Calculated properties

GGA-PBE gives TaWMo2Si8 (I-4m2) (+3% biaxial strain in the (001) plane) an atomic volume of 15 Å^3/atom.
PET-MAD-S 1.6 (machine-learned potential) predicts that InGaAs$_2$ (P3m1) (at 4 GPa) has an atomic volume of 24 Å^3/atom.
r2SCAN+rVV10 gives orthorhombic In8SeSTe6 (Cmm2) (under 1.5 GPa pressure) an atomic volume of 29 Å^3/atom.
rigid-ion Morse (force field) gives BaSrZrTiO$_6$ (Pmm2) (+0.75% uniaxial strain along [001]) (remark: doubtful) an atomic volume of 14 Å^3/atom.